Crystal & Symmetry & Functional & Shear modulus [GPa] & Young's modulus [GPa] & Poisson ratio & Density [g/cm³] & Hydrostatic bulk modulus [GPa] & Universal anisotropy index \\
\hline
Ga$_{3}$MnZr$_{4}$ & Pmm2 & r2SCAN & 61.1 & 155 & 0.27 & 6.80 & 111 & 1.1 \\
Cr$_{4}$GeSe$_{8}$ & F$\bar{4}$3m & r2SCAN & 27.4 & 70.3 & 0.28 & 5.25 & 53.7 & 0.18 \\
Sc4Pt2CuAu & R-3m & r2SCAN & 39.9 & 108 & 0.36 & 9.61 & 126 & 0.22 \\
Co$_{4}$FeMn$_{5}$ & P4/mmm & r2SCAN & 97.3 & 245 & 0.26 & 7.92 & 170 & 0.32 \\